a mean-field microkinetic model on r2SCAN+rVV10//rev-vdW-DF2 (worse than guessing on published processes) run on Mo thermal ALD on Mo(111) with MoOCl₄ as the precursor and CH₃OH as the co-reactant, doses: 10 Pa for 2 s then 100 Pa for 10 s, with 5 s purges (remark: this model missed its lab check; saturation is unsure, as dense layers rebuild the surface; no growth of Mo, with solid MoCl2 favoured; that may be false, as this functional puts deposition too far uphill) finished: net areal density of Mo atoms added per cycle at 100 °C = 0.00 atoms/nm², net areal density of Mo atoms added per cycle at 300 °C = 0.00 atoms/nm²
r2SCAN ΔSCF on r2SCAN+rVV10 geometries run on pristine Ir(111), surface Ir atom (bonded to 9 Ir, and to Cl and W of the adsorbate; 0.1 Å above the adsorbate-free surface's top heavy atom) beside reacted WOCl4 (split into Cl3OW (on Ir) and Cl (on Ir)), adsorbed at an areal density of 0.98/nm² (remark: its lab check passed, but had no case like this; other products may be lower) finished: Ir 4f7/2 BE (vs. E_F, one-point calibration to experiment) = 60.52 eV, Ir 4f7/2 core-level shift with respect to the substrate line = -0.29 eV, initial-state contribution to the Ir 4f7/2 core-level shift relative to the substrate peak = -0.29 eV, core-hole screening contribution to the Ir 4f7/2 BE shift relative to the substrate signal = 0.00 eV